Simulation summary

* otherwise adsorbate-free Si(001)-(2×1) capped by one monolayer of Ge, reaction SnH2* → Sn* + H2(g) (elimination from an adsorbed fragment; the group's H leaves with one of its own H atoms) bridging neighbouring atoms of two dimers in one row (Ge and Ge), lateral cell area of 2.36 nm²: r2SCAN+rVV10 (remark: the surface rearranged as it relaxed) H-H distance at the transition state (a bond that the reaction forms) 1.09 Å, Sn-H distance at the transition state (a bond that the reaction breaks, shorter of two) 1.90 Å, Sn-H distance at the transition state (a bond that the reaction breaks, longer of two) 2.03 Å, lower bound on the transition state's imaginary frequency 1101 cm-1
* beta-silicon nitride [P6_3/m], P atom occupying a N lattice site (PN), charge 0, on the N site with 3 Si at 1.73 to 1.74 Å, atom: P with 3 Si at 2.09 to 2.10 Å, part of the defect: HSE06 ΔSCF on r2SCAN geometries (remark: such values missed their lab check, which had only other elements) core-level P 2p binding-energy shift (relative to P on Si's site at charge +1) -6.45 eV
* amorphous HfO2 with 6.7 OH per nm², reaction [C4H10N]* + HfCl4 → Cl* + [C4H10N]HfCl3 at a full inhibitor layer of butylamine (bound by BuNH2 + OH* → C4H10N* + H2O; 4.2 per nm²), 1.19 nm² cell: r2SCAN+rVV10 (remark: one patch of a glass that a learned potential made) Bader charge of the reacting N atom at the transition state -1.32 e, Bader charge of the reacting Cl atom at the transition state -0.68 e
* Pca2_1 ZrO2:(Y,Ga) with 3.12% Y and 3.12% Ga on the cation sublattice and 1.56% charge-compensating V_O on the O sublattice, zero stress, single Zr30YGaO63 SQS, homogeneous polarization switching via the tetragonal phase: r2SCAN+rVV10 (remark: not checked against measurements) switching barrier 23.9 meV per formula unit, energy of the reversed state relative to the start, with the dopants left in place 21.0 meV per formula unit, spontaneous polarization (half the charge switched along c) 42.0 μC/cm²
* the aqueous cleavage of the Si-O bond of Si(OH)2F-OSiH3 (a cluster model of SiO2) by H3PO4 with H3O⁺, 3 further explicit waters, etchant at 1 mol/L, its parts already together, associative path: r2SCAN-D4/SMD//B3LYP-D4 (remark: this method missed its lab check; in ωB97M-V/SMD it lies below a neighboring minimum, so is no barrier from that side) Gibbs energy of the second transition state relative to the separated reactants (2 H transfers, 25 °C) 45.8 kJ/mol, Gibbs energy of the third transition state relative to the separated reactants (Si-O breaks, 25 °C) 56.5 kJ/mol
* [MnF(OH)(H2O)4] in water, spin-5/2 octahedral complex: B3LYP-D4/C-PCM with 12 explicit outer waters mean bond length from Mn to F 2.136 Å, mean bond length from Mn to hydroxide 2.091 Å, mean bond length from Mn to water 2.274 Å, number of hydrogen bonds donated to the outer waters 8, number of hydrogen bonds accepted from the outer waters 5
* InGaZnO4 (amorphous), Zn atom (bonded to 3 O and 1 H; to 4 O without the defect; 1.87 Å from the defect) at an O vacancy holding one H (charge -1; as H on metal; the missing O was bonded to 1 In, 1 Ga and 2 Zn; nearest metals Ga at 1.7 Å, Zn at 2.0 Å, Zn at 2.4 Å, In at 3.1 Å and Ga at 3.2 Å): LAK on r2SCAN geometries (remark: such values missed their lab check; a learned potential made the glass; it may ionize in a larger cell; metals trap two of the electrons, and in HSE06 such forms are almost never as stable as charge +1; the sign means little, as η is near 1) quadrupole coupling C_Q of ⁶⁷Zn 8.7 MHz
* RuAl [Pm-3m], Ar on Ru's site: RPBE + defect scattering theory (remark: not checked against measurements) residual resistivity in the dilute limit 12.7 μΩ cm per at.%
* 4H-SiC [P63mc], W on Si's site, on the quasi-cubic site of Si, net spin 1 μB at charge +1 and 2 μB at charge 0: HISS (remark: such values missed their lab check) vertical emission energy if radiative (electron capture at charge +1) 1.44 eV, vertical photoionization energy (electron release from charge 0) 2.17 eV, vertical emission energy if radiative (hole capture at charge 0) 1.51 eV, vertical photoionization energy (hole release from charge +1) 2.24 eV
* wurtzite-structured AlN(0001) thin film with cobalt (0001) top and bottom electrodes shorted together, 8 cation planes thick, hcp Co strained to fit the film, abrupt single-domain model: r2SCAN+rVV10 (remark: the same calculation in HSE06 missed its lab check; an electrode reconstructed) electron barrier (interface that the polarization points away from) 2.86 eV, electron barrier (interface that the polarization points toward) 3.01 eV, hole barrier (interface that the polarization points away from) 2.07 eV, hole barrier (interface that the polarization points toward) 1.92 eV
* polar orthorhombic (Pca21) ZrO2, biaxial strain -3% in the (111) film plane, domain-wall-free switching through Pbcm with oxygen anions penetrating the cation planes: GGA-PBEsol (remark: the same calculation in r2SCAN+rVV10 missed its lab check; real films switch at far lower fields) intrinsic coercive field from the path's steepest slope (forward) 12.4 MV/cm, intrinsic coercive field from the path's steepest slope (backward) 12.4 MV/cm
* gaseous triisopropoxoaluminium (Al(OiPr)3), O atom (bonded to C and Al; one of 3 alike), isolated gas-phase molecule: RPBE ΔSCF on r2SCAN+rVV10 geometries (remark: its lab check passed, but lacked some of these elements) core-level O 1s binding energy (from the vacuum level, calibrated to one measured line) 536.80 eV, core-level O 1s binding-energy shift (relative to O bonded to 2 H in gaseous H2O) -3.10 eV
* W(110) (bare) against a-Si3N4 terminated by NH2 at 4.3 per nm² and NH at 4.3 per nm², initial uptake of dicarbonyl(methylcyclopentadienyl)(nitrosyl)molybdenum with no inhibitor, precursor partial pressure 10 Pa: transition-state theory on optB88-vdW//r2SCAN+rVV10 (no better than guessing on published processes) (remark: r2SCAN+rVV10 missed its lab check on sticking probabilities; first steps on ideal surfaces, not a film's selectivity; one patch of a glass that a learned potential made; the slab has a lower form; this approach missed its lab check on selectivity; uptake on W(110) may be too high) log10 of the uptake rate on W(110) over that on Si3N4 (150 °C) 9.8, log10 of the uptake rate on W(110) over that on Si3N4 (250 °C) 9.0, log10 of the uptake rate on W(110) over that on Si3N4 (350 °C) 8.4
* one additional O atom incorporated in an amorphous Ta50C25N25 matrix, single cell, lowest-energy site, Ta neighbors at 2.11, 2.13, 2.14 and 2.38 Å, no ZPE: PBEsol on rescaled r2SCAN geometries (remark: not checked against measurements; a most stable site has a host atom moved to another place, and a lower one may have been missed; a learned potential made the glass) solution energy at the most stable site (per atom, from triplet O2 gas) -4.10 eV
* gaseous HfCl, name: hafnium monochloride: B2GP-PLYP-D3(BJ)//ωB97X-D3(BJ) (remark: not checked against measurements; includes a large, rough spin-orbit shift; spin-contaminated) vertical ionization energy 7.09 eV, adiabatic ionization energy 6.97 eV, adiabatic electron affinity 0.36 eV, anion vertical detachment energy 0.48 eV
* electron-induced ion-pair dissociation of gaseous FeF2(CO)4 into CO⁺ and FeF2(CO)3⁻: ωB97M-V//ωB97X-D3(BJ) (remark: not checked against measurements; far from the other functionals; a ground state's spin is unsure) thermochemical threshold energy at 0 K 12.50 eV